Calculated properties

1. hexagonal 4H-SiC with Al at a doping level of 10^18.4 cm⁻³ (growth conditions: 1600 °C, anion share 0.8): r²SCAN base-10 logarithm of the hole concentration per cm³ 17.75, acceptor ionization energy 0.160 eV, chemical potential excess over saturation -1.13 eV
2. SnS, doped with 10^18 cm⁻³ Na, grown at 700 °C with anion share 1: HSE (33% exact exchange) defect energies in mass action base-10 logarithm of the hole concentration per cm³ 19.76, decimal logarithm of the compensation charge density in cm⁻³ 15.46, chemical potential excess over saturation -0.548 eV